DFT results

[HSE06-D3(BJ)//r2SCAN+rVV10] α-cristobalite SiO2(101) with 4.9 single silanols per nm², etch step (*O)SnF3 + HF(g) + H2O(g) → *OH + H2O(g) + SnF4(g) (HF breaking the last Sn-O back bond, with H2O as the proton's relay; once the site has reacted with 2 HF; Sn in place of the reacting Si atom; the site also has a dative bond to *OH), 1.63 nm² cell (remark: r2SCAN+rVV10 missed its lab check on barriers; a barrierless path may exist; a higher saddle may lie on the way; the saddle covers only a later part of the step): barrier height relative to the separated reactants = -0.31 eV
[HSE06-D3(BJ)//r2SCAN+rVV10] germanium (100)-(2×1) with a single hydrogen on each dimer atom, etch step Br(g) → Br (on its neighbour Ge), with none of the surface's bonds parted (the first reaction of Br• near the Ge-Ge back bond of (*Ge)GeBr3; once the site has reacted with 2 HBr), 1.28 nm² cell (remark: this method missed its lab check on barriers; a barrierless path may exist; a lower path may exist; another bond may react more easily; its electronic state is in doubt; semilocal DFT tends to lower or remove radicals' barriers; the etchant has already bound at the start; the saddle may be that of another motion; without the halogen atom's spin-orbit coupling): TS energy relative to separated reactants = -0.68 eV
[rev-vdW-DF2 on r2SCAN+rVV10 geometries] amorphous SiOCN with 11% H (modelled as Si40O40N18C10H14), reaction Si-C + HBr → Si-Br + H-C of one molecule with one Si-C bond, at one 2.03 Å bond picked for a low transition state, with the attacked Si bonded to 1 O, 1 N and 2 C, and the leaving C to 4 Si at angles of 99°, 115° and 116° to the bond (remark: barely checked against measurements; the glass is a bond-switching model; probably about 0.2 eV too low, to judge by coupled cluster on molecules; the highest of 2 saddles): transition-state energy relative to the gas-phase molecule and pristine glass = 0.74 eV, activation barrier ΔE‡ referenced to the molecule's most stable precursor state at the bond = 1.28 eV
[HSE06-D3(BJ)//r2SCAN+rVV10] GaF3(01-12) at its fivefold site, ligand transfer F* + BCl3 → Cl* + BFCl2, which hands Cl to a top Ga atom (originally bonded to 5 F; already with 2 Cl in place of as many F), 2.01 nm² cell (remark: r2SCAN+rVV10 missed its lab check on barriers; a higher saddle may lie on the way; other bonds change too; the saddle covers only a later part of the step): TS energy relative to separated reactants = 0.74 eV
[PBE0-D3(BJ) on r2SCAN+rVV10 geometries] hydrogenated amorphous silicon (a-Si:H) containing 10% hydrogen (H12Si108 supercell), reaction Si-Si + CH3OH → Si-OCH3 + H-Si of one molecule with one Si-Si bond, at one 2.43 Å bond picked for a low product, with the attacked Si bonded to 4 Si, and the leaving Si to 4 Si at angles of 62°, 91° and 119° to the bond (remark: barely checked against measurements; a learned potential made the glass; other bonds change too; some cells of the glass have a lower form; probably about 0.2 eV too low, to judge by coupled cluster on molecules; a higher saddle may lie on the way): transition-state energy relative to the gas-phase molecule and pristine glass = 1.42 eV
[r2SCAN+rVV10] Al3O3N (amorphous), reaction Al-N + H2 → Al-H + H-N of one molecule with one Al-N bond, at one 1.85 Å bond picked as typical, with the attacked Al bonded to 2 O and 2 N, and the leaving N to 4 Al at angles of 85°, 107° and 125° to the bond (remark: barely checked against measurements; a learned potential made the glass; other bonds change too; probably about 0.2 eV too low, to judge by coupled cluster on molecules; the search is unsure in glasses with a metal; the attacked bond doesn't fully break): transition-state energy relative to the gas-phase molecule and pristine glass = 2.63 eV
[rev-vdW-DF2 on r2SCAN+rVV10 geometries] Zn2SiO4 (amorphous), reaction Si-O + H2 → Si-H + H-O of one molecule with one Si-O bond, at one 1.61 Å bond picked as typical, with the attacked Si bonded to 4 O, and the leaving O to 1 Si and 2 Zn at angles of 118° and 148° to the bond (remark: barely checked against measurements; a learned potential made the glass; other bonds change too; probably about 0.2 eV too low, to judge by coupled cluster on molecules; the search is unsure in glasses with a metal; reducing the cations instead may be far more favourable; the highest of 2 saddles; the attacked bond doesn't fully break; a higher saddle may lie on the way): transition-state energy relative to the gas-phase molecule and pristine glass = 1.79 eV, activation barrier ΔE‡ referenced to the molecule's most stable precursor state at the bond = 1.83 eV
[rev-vdW-DF2 on r2SCAN+rVV10 geometries] GeSe2 (amorphous), reaction Ge-Se + HCl → Ge-Cl + H-Se of one molecule with one Ge-Se bond, at one 2.38 Å bond picked as typical, with the attacked Ge bonded to 4 Se, and the leaving Se to 2 Ge at an angle of 80° to the bond (remark: barely checked against measurements; a learned potential made the glass; probably about 0.2 eV too low, to judge by coupled cluster on molecules; the highest of 2 saddles): transition-state energy relative to the gas-phase molecule and pristine glass = 0.62 eV, activation barrier ΔE‡ referenced to the molecule's most stable precursor state at the bond = 1.06 eV
[r2SCAN on r2SCAN+rVV10 geometries] P-doped silica glass (PSG, atomic P/Si = 1/8, Si32P4O74 supercell), reaction Si-O + CH3OH → Si-OCH3 + H-O of one molecule with one Si-O bond, mean over 3 typical bonds (remark: barely checked against measurements; the glass is a bond-switching model; probably about 0.2 eV too low, to judge by coupled cluster on molecules): transition-state energy relative to the gas-phase molecule and pristine glass = 2.06 eV, activation barrier ΔE‡ referenced to the molecule's most stable precursor state at the bond = 2.18 eV
[PBE0-D3(BJ) on r2SCAN+rVV10 geometries] porous organosilicate glass (SiCOH) with two methyl groups to three Si (modelled as Si27C18O45H54), reaction Si-CH3 + H2S → Si-SH + CH4 of one molecule with one Si-CH3 bond, at one 1.84 Å bond picked for a low product, with the attacked Si bonded to 3 O and 1 C, and the leaving C to 3 H and 1 Si at angles of 109°, 111° and 113° to the bond (remark: barely checked against measurements; the glass is a bond-switching model; probably about 0.2 eV too low, to judge by coupled cluster on molecules): transition-state energy relative to the gas-phase molecule and pristine glass = 2.62 eV, activation barrier ΔE‡ referenced to the molecule's most stable precursor state at the bond = 3.01 eV
[PBE0-D3(BJ) on r2SCAN+rVV10 geometries] GeSe (amorphous), reaction Ge-Ge + H2O → Ge-OH + H-Ge of one molecule with one Ge-Ge bond, at one 2.65 Å bond picked for a low transition state, with the attacked Ge bonded to 2 Se and 2 Ge, and the leaving Ge to 2 Se and 2 Ge at angles of 99°, 108° and 140° to the bond (remark: barely checked against measurements; a learned potential made the glass; probably about 0.2 eV too low, to judge by coupled cluster on molecules; the highest of 2 saddles): transition-state energy relative to the gas-phase molecule and pristine glass = 0.88 eV, activation barrier ΔE‡ referenced to the molecule's most stable precursor state at the bond = 0.73 eV
[PBE0-D3(BJ) on r2SCAN+rVV10 geometries] Al2SiO5 (amorphous), reaction Si-O + H2 → Si-H + H-O of one molecule with one Si-O bond, at one 1.57 Å bond picked for a low transition state, with the attacked Si bonded to 4 O, and the leaving O to 1 Si and 1 Al at an angle of 121° to the bond (remark: barely checked against measurements; a learned potential made the glass; other bonds change too; probably about 0.2 eV too low, to judge by coupled cluster on molecules; the search is unsure in glasses with a metal; the attacked bond doesn't fully break): transition-state energy relative to the gas-phase molecule and pristine glass = 1.58 eV, activation barrier ΔE‡ referenced to the molecule's most stable precursor state at the bond = 1.51 eV
[r2SCAN+rVV10] SrTiO3 (amorphous), reaction Sr-O + H2 → Sr-H + H-O of one molecule with one Sr-O bond, at one 2.47 Å bond picked for a low product, with the attacked Sr bonded to 8 O, and the leaving O to 1 Ti and 2 Sr at angles of 102° and 117° to the bond (remark: barely checked against measurements; a learned potential made the glass; other bonds change too; probably about 0.2 eV too low, to judge by coupled cluster on molecules; the search is unsure in glasses with a metal; reducing the cations instead may be far more favourable; the attacked bond doesn't fully break; a higher saddle may lie on the way): transition-state energy relative to the gas-phase molecule and pristine glass = 0.79 eV, activation barrier ΔE‡ referenced to the molecule's most stable precursor state at the bond = 0.49 eV
[rev-vdW-DF2 on r2SCAN+rVV10 geometries] Si4O5N2 (amorphous), reaction Si-N + HCl → Si-Cl + H-N of one molecule with one Si-N bond, lowest found in a search over such bonds (remark: barely checked against measurements; a learned potential made the glass; probably about 0.2 eV too low, to judge by coupled cluster on molecules; the attacked bond doesn't fully break): transition-state energy relative to the gas-phase molecule and pristine glass = -0.34 eV
[PBE0-D3(BJ) on r2SCAN+rVV10 geometries] a-SiC:H (42 at.% H, Si40C44H60), reaction Si-Si + H2S → Si-SH + H-Si of one molecule with one Si-Si bond, at one 2.39 Å bond picked as typical, with the attacked Si bonded to 1 H, 2 C and 1 Si, and the leaving Si to 2 C and 2 Si at angles of 95°, 115° and 130° to the bond (remark: barely checked against measurements; the glass is a bond-switching model; other bonds change too; probably about 0.2 eV too low, to judge by coupled cluster on molecules): transition-state energy relative to the gas-phase molecule and pristine glass = 2.80 eV, activation barrier ΔE‡ referenced to the molecule's most stable precursor state at the bond = 2.67 eV
[rev-vdW-DF2 on r2SCAN+rVV10 geometries] amorphous La2Hf2O7, reaction Hf-O + NH3 → Hf-NH2 + H-O of one molecule with one Hf-O bond, at one 2.03 Å bond picked for a low transition state, with the attacked Hf bonded to 6 O, and the leaving O to 1 Hf and 3 La at angles of 87°, 95° and 96° to the bond (remark: barely checked against measurements; a learned potential made the glass; other bonds change too; probably about 0.2 eV too low, to judge by coupled cluster on molecules; the search is unsure in glasses with a metal; the attacked bond doesn't fully break; a higher saddle may lie on the way): transition-state energy relative to the gas-phase molecule and pristine glass = 0.87 eV
[PBE0-D3(BJ) on r2SCAN+rVV10 geometries] As2Se3 (amorphous), reaction As-As + H2 → As-H + H-As of one molecule with one As-As bond, lowest found in a search over such bonds (remark: barely checked against measurements; a learned potential made the glass; probably about 0.2 eV too low, to judge by coupled cluster on molecules): transition-state energy relative to the gas-phase molecule and pristine glass = 1.81 eV
[r2SCAN+rVV10] OSG (SiCOH) with one methyl group per three Si atoms (modeled as Si30C10O55H30), reaction Si-O + H2S → Si-SH + H-O of one molecule with one Si-O bond, at one 1.63 Å bond picked for a low transition state, with the attacked Si bonded to 4 O, and the leaving O to 2 Si at an angle of 126° to the bond (remark: barely checked against measurements; the glass is a bond-switching model; probably about 0.2 eV too low, to judge by coupled cluster on molecules): transition-state energy relative to the gas-phase molecule and pristine glass = 1.22 eV, activation barrier ΔE‡ referenced to the molecule's most stable precursor state at the bond = 1.66 eV
[r2SCAN+rVV10] amorphous HfSiO4, reaction Hf-O + H2S → Hf-SH + H-O of one molecule with one Hf-O bond, at one 2.02 Å bond picked as typical, with the attacked Hf bonded to 6 O, and the leaving O to 3 Hf at angles of 113° and 147° to the bond (remark: barely checked against measurements; a learned potential made the glass; other bonds change too; probably about 0.2 eV too low, to judge by coupled cluster on molecules; the search is unsure in glasses with a metal; the attacked bond doesn't fully break; includes a lasting rearrangement of the glass): transition-state energy relative to the gas-phase molecule and pristine glass = 1.41 eV
[RPBE//r2SCAN+rVV10] Mo(110), with half a layer of O in threefold hollows (2×1), reaction MoO2Cl2 → MoO2Cl* + Cl* (dissociative adsorption), 1.12 nm² cell (remark: r2SCAN+rVV10 missed its lab check on barriers; a lower path may exist; its electronic state is in doubt; other bonds change too; the path was followed in a higher electronic state): transition state energy with respect to the isolated reactants = -0.02 eV, reverse activation energy = 0.06 eV
[PBE0-D3(BJ) on r2SCAN+rVV10 geometries] Si-rich a-SiN:H with 13 at.% H (Si52N56H16 model), reaction Si-Si + H2 → Si-H + H-Si of one molecule with one Si-Si bond, at one 2.26 Å bond picked for a low transition state, with the attacked Si bonded to 3 N and 1 Si, and the leaving Si to 3 N and 1 Si at angles of 96°, 109° and 122° to the bond (remark: barely checked against measurements; the glass is a bond-switching model; probably about 0.2 eV too low, to judge by coupled cluster on molecules; a higher saddle may lie on the way): transition-state energy relative to the gas-phase molecule and pristine glass = 1.82 eV, activation barrier ΔE‡ referenced to the molecule's most stable precursor state at the bond = 2.01 eV
[r2SCAN+rVV10] hybrid organosilica glass (SiCOH) with CH2 substituted for one in four bridging oxygens (simulation cell Si32C16O48H32), reaction Si-C + H2S → Si-SH + H-C of one molecule with one Si-C bond, mean over 3 typical bonds (remark: barely checked against measurements; the glass is a bond-switching model; probably about 0.2 eV too low, to judge by coupled cluster on molecules): transition-state energy relative to the gas-phase molecule and pristine glass = 2.43 eV, activation barrier ΔE‡ referenced to the molecule's most stable precursor state at the bond = 2.95 eV
[r2SCAN on r2SCAN+rVV10 geometries] amorphous Si2N2O, reaction Si-N + HCl → Si-Cl + H-N of one molecule with one Si-N bond, lowest found in a search over such bonds (remark: barely checked against measurements; a learned potential made the glass; probably about 0.2 eV too low, to judge by coupled cluster on molecules; the molecule may have easier ways to react; the attacked bond doesn't fully break): transition-state energy relative to the gas-phase molecule and pristine glass = 0.75 eV
[r2SCAN+rVV10] amorphous TiO2, reaction Ti-O + H2S → Ti-SH + H-O of one molecule with one Ti-O bond, at one 1.96 Å bond picked as typical, with the attacked Ti bonded to 6 O, and the leaving O to 3 Ti at angles of 99° and 102° to the bond (remark: barely checked against measurements; a learned potential made the glass; other bonds change too; probably about 0.2 eV too low, to judge by coupled cluster on molecules; the search is unsure in glasses with a metal; the attacked bond doesn't fully break): transition-state energy relative to the gas-phase molecule and pristine glass = 3.29 eV, activation barrier ΔE‡ referenced to the molecule's most stable precursor state at the bond = 0.79 eV
[PBE0-D3(BJ) on r2SCAN+rVV10 geometries] non-crystalline SiOₓ of composition x = 1.5 (Si44O66 cell), reaction Si-O + NH3 → Si-NH2 + H-O of one molecule with one Si-O bond, lowest found in a search over such bonds (remark: barely checked against measurements; the glass is a bond-switching model; probably about 0.2 eV too low, to judge by coupled cluster on molecules): transition-state energy relative to the gas-phase molecule and pristine glass = 0.58 eV
[r2SCAN+rVV10] fluorosilicate glass (SiOF) with 7% F (modelled as Si36F8O68), reaction Si-O + HBr → Si-Br + H-O of one molecule with one Si-O bond, at one 1.63 Å bond picked for a low product, with the attacked Si bonded to 4 O, and the leaving O to 2 Si at an angle of 128° to the bond (remark: barely checked against measurements; the glass is a bond-switching model; probably about 0.2 eV too low, to judge by coupled cluster on molecules; the highest of 2 saddles): transition-state energy relative to the gas-phase molecule and pristine glass = 2.32 eV, activation barrier ΔE‡ referenced to the molecule's most stable precursor state at the bond = 2.20 eV
[RPBE//r2SCAN+rVV10] β-Si3N4(10-10) with 4.5 NH2 and 4.5 NH per nm², etch step (*N)3Si(NH2) + HCl(g) → (*N)2SiCl(NH2) + *NH (HCl breaking the Si-N back bond), 1.32 nm² cell (remark: r2SCAN+rVV10 missed its lab check on barriers; a higher saddle may lie on the way; the saddle covers only a later part of the step): barrier height relative to the separated reactants = 1.23 eV
[r2SCAN on r2SCAN+rVV10 geometries] LaAlO3 (amorphous), reaction La-O + H2 → La-H + H-O of one molecule with one La-O bond, at one 2.68 Å bond picked as typical, with the attacked La bonded to 6 O, and the leaving O to 1 Al and 3 La at angles of 92°, 100° and 141° to the bond (remark: barely checked against measurements; a learned potential made the glass; other bonds change too; probably about 0.2 eV too low, to judge by coupled cluster on molecules; the search is unsure in glasses with a metal; the attacked bond doesn't fully break): transition-state energy relative to the gas-phase molecule and pristine glass = 2.10 eV, activation barrier ΔE‡ referenced to the molecule's most stable precursor state at the bond = 1.10 eV
[r2SCAN+rVV10] BPSG (Si28B6P4O75 model, Si:B:P = 14:3:2), reaction Si-O + HBr → Si-Br + H-O of one molecule with one Si-O bond, at one 1.63 Å bond picked as typical, with the attacked Si bonded to 4 O, and the leaving O to 2 Si at an angle of 141° to the bond (remark: barely checked against measurements; the glass is a bond-switching model; probably about 0.2 eV too low, to judge by coupled cluster on molecules): transition-state energy relative to the gas-phase molecule and pristine glass = 1.73 eV, activation barrier ΔE‡ referenced to the molecule's most stable precursor state at the bond = 1.81 eV
[rev-vdW-DF2 on r2SCAN+rVV10 geometries] Hf2Si2O5N2 (amorphous), reaction Si-N + H2 → Si-H + H-N of one molecule with one Si-N bond, at one 1.68 Å bond picked for a low transition state, with the attacked Si bonded to 2 O and 2 N, and the leaving N to 2 Si and 1 Hf at angles of 121° and 128° to the bond (remark: barely checked against measurements; a learned potential made the glass; other bonds change too; probably about 0.2 eV too low, to judge by coupled cluster on molecules; the search is unsure in glasses with a metal; the attacked bond doesn't fully break): transition-state energy relative to the gas-phase molecule and pristine glass = 1.53 eV
[PBE0-D3(BJ) on r2SCAN+rVV10 geometries] non-crystalline SiCN hydrogenated to 21 at.% H (cell formula Si46N32C26H28), reaction Si-H + HBr → Si-Br + H2 of one molecule with one Si-H bond, at one 1.49 Å bond picked for a low transition state, with the attacked Si bonded to 1 H and 3 C, and the leaving H to 1 Si (remark: barely checked against measurements; the glass is a bond-switching model; this glass's gap and easiest reactions may be those of defects; probably about 0.2 eV too low, to judge by coupled cluster on molecules): transition-state energy relative to the gas-phase molecule and pristine glass = 0.52 eV, activation barrier ΔE‡ referenced to the molecule's most stable precursor state at the bond = 0.81 eV
[r2SCAN+rVV10] Na2Si2O5 (amorphous), reaction Si-O + HF → Si-F + H-O of one molecule with one Si-O bond, at one 1.67 Å bond picked as typical, with the attacked Si bonded to 4 O, and the leaving O to 2 Si at an angle of 128° to the bond (remark: barely checked against measurements; a learned potential made the glass; other bonds change too; probably about 0.2 eV too low, to judge by coupled cluster on molecules; the search is unsure in glasses with a metal; the highest of 2 saddles): transition-state energy relative to the gas-phase molecule and pristine glass = 0.55 eV